1. Sc2Te [I4/mmm, tetragonal], biaxially strained by +3% in the (001) plane, cell otherwise fixed: HSE06 (remark: without LO-TO splitting) maximum zone-center phonon frequency (no LO-TO splitting) 278 1/cm
2. BaZrF6 (barium hexafluorozirconate) [Cmme, orthorhombic]: r2SCAN (remark: without LO-TO splitting) maximum zone-center phonon frequency (no LO-TO splitting) 555 1/cm
3. Hf4N [Cmmm]: HSE06 (remark: without LO-TO splitting) maximum zone-center phonon frequency (no LO-TO splitting) 543 1/cm
4. P2S3 (diphosphorus trisulfide) [P2_1/c, monoclinic], with the lattice vectors of As2S3: rVV10 (remark: without LO-TO splitting) maximum zone-center phonon frequency (no LO-TO splitting) 462 1/cm
5. In3GaS4 [R3m, rhombohedral]: HSE06+D3(BJ) (remark: without LO-TO splitting) maximum zone-center phonon frequency (no LO-TO splitting) 326 1/cm
6. Na2TlNbO4 [I-42m, tetragonal]: r2SCAN+D3(BJ) (remark: without LO-TO splitting) maximum zone-center phonon frequency (no LO-TO splitting) 809 1/cm
7. InAl3Sb4 [Cm, monoclinic]: r2SCAN (remark: without LO-TO splitting) maximum zone-center phonon frequency (no LO-TO splitting) 317 1/cm
8. InCu [P6_3/mmc, hexagonal], pressurized to 5 GPa: HSE06 (remark: without LO-TO splitting) maximum zone-center phonon frequency (no LO-TO splitting) 263 1/cm
9. In2AlGaN3P [Cm]: PBEsol (remark: without LO-TO splitting) maximum zone-center phonon frequency (no LO-TO splitting) 590 1/cm
10. CuAu-type MnRh: HSE12 (remark: without LO-TO splitting) maximum zone-center phonon frequency (no LO-TO splitting) 221 1/cm
11. Sc2C (discandium carbide) [P-3m1, trigonal]: HSE06 (remark: without LO-TO splitting) maximum zone-center phonon frequency (no LO-TO splitting) 474 1/cm
12. Ti2Co3Al [R-3m, rhombohedral], with the lattice vectors of Sc2Co3Al: PET-OMat-S (machine-learned potential) (remark: without LO-TO splitting) maximum zone-center phonon frequency (no LO-TO splitting) 436 1/cm
13. Zr2PbAsTe2 [P-4m2, tetragonal]: LDA (remark: without LO-TO splitting) maximum zone-center phonon frequency (no LO-TO splitting) 209 1/cm
14. Hg3SSe2 [P3m1, trigonal], with the lattice vectors of Cd3SSe2: MACE-MPA-0 (machine-learned potential) (remark: without LO-TO splitting) maximum zone-center phonon frequency (no LO-TO splitting) 250 1/cm
15. Cu2Al2SeS3 [C2, monoclinic]: r2SCAN (remark: without LO-TO splitting) maximum zone-center phonon frequency (no LO-TO splitting) 437 1/cm
16. CaZnSi2N4 [I-4, tetragonal]: PET-MAD-S 1.6 (machine-learned potential) (remark: without LO-TO splitting) maximum zone-center phonon frequency (no LO-TO splitting) 911 1/cm